hybrid DFT (HSE06) run on tetragonal Hf2Sn (I4/mmm, No. 139) finished: cell volume per atom = 21.8 Å³ per atom
hybrid DFT (HSE06) run on Cu2SnS2Se (Cmc21) finished: theoretical min. direct gap = 0.578 eV, reciprocal of the direction-averaged inverse hole effective mass = 0.260 m_0
DFT-PBEsol run on orthorhombic ordered Na0.75Li0.25O (Amm2, No. 38) (remark: doubtful) finished: reciprocal of the direction-averaged inverse hole effective mass = 7.442 m_0
DFT-PBEsol run on cubic Pt7Ge (Fm-3m, No. 225) finished: formation energy per atom = -0.15 eV/atom
DFT-PBEsol run on LuY5Bi6 (C2/m) finished: D(E) averaged from about 0.4 eV below to about 0.4 eV above EF = 0.173 states/eV per atom
DD-RSH-CAM run on orthorhombic carbon dioxide (CO2) (Pnma, No. 62) finished: theoretical min. direct gap = 12.44 eV
DFT-PBEsol run on orthorhombic FeAu4Cu3 (Pmmm, No. 47) finished: formation energy per atom = 0.03 eV/atom
PET-MAD-S 1.6 (machine-learned potential) run on cubic Ba4AsS3 (Pm-3m, No. 221), +2.4% biaxial strain in the (111) plane finished: cell volume per atom = 35.1 Å³ per atom
WC run on tetragonal Au4Cu (I4/mmm, No. 139) finished: D(E) averaged from about 0.2 eV below to about 0.2 eV above EF = 0.306 states/eV per atom
PET-OMat-S (machine-learned potential) run on Au3CoSn3 (R-3) finished: formation energy per atom = 0.01 eV/atom
LAK run on tetragonal Zr2WSi2 (P4/mbm, No. 127) finished: D(E) averaged from about 0.2 eV below to about 0.2 eV above EF = 0.299 states/eV per atom
WC run on BaNiO2 (Cmcm) finished: theoretical VBM–CBM gap = 0.29 eV
DFT-PBEsol run on monoclinic InAl7As7Sb (Cm, No. 8) finished: formation energy per atom = -0.36 eV/atom
mBJ run on tetragonal B2GaAl2N5 (I-4m2, No. 119) finished: reciprocal of the direction-averaged inverse hole effective mass = 1.138 m_0
SCAN run on D022 NbPd3 (I4/mmm, No. 139), +2.4% biaxial strain in the (001) plane, other dimensions held finished: theoretical VBM–CBM gap = 0.00 eV
HISS run on C4H6N4O3Se2 (P-1) finished: theoretical VBM–CBM gap = 4.62 eV
r2SCAN+D3(BJ) run on rhombohedral Sc2CF2 (R-3m, No. 166), +0.75% shear strain between [11-20] and [0001] finished: theoretical VBM–CBM gap = 1.25 eV
DFT (r2SCAN) run on monoclinic Ba2La2O5 (P2_1/c, No. 14) finished: cell volume per atom = 18.1 Å³ per atom
PBE0 run on tetragonal MgCdPbHgSe4 (I-4, No. 82), at 6 GPa finished: theoretical VBM–CBM gap = 2.32 eV
hybrid DFT (HSE06) run on monoclinic Cu2SnO4 (C2/m, No. 12) finished: maximum local spin moment = 0.742 μB
hybrid DFT (HSE06) run on cubic calcium metasilicate perovskite, -3% uniaxial strain along [001] finished: effective mass of electrons = 0.38 m_0
hybrid DFT (HSE06) run on tetragonal TaIr3Al2 (P4/mmm, No. 123) (remark: without LO-TO splitting) finished: highest phonon wavenumber at q = 0 (without LO–TO splitting) = 425 cm^-1
PET-OMat-S (machine-learned potential) run on tetragonal InMn2Rh3 (P4/mmm, No. 123) finished: bulk modulus B0 = 154 GPa
DFT-PBEsol run on monoclinic AgCu8 (C2/m, No. 12) finished: energy difference ΔE with respect to the I4/mmm phase = 2.20 meV atom⁻¹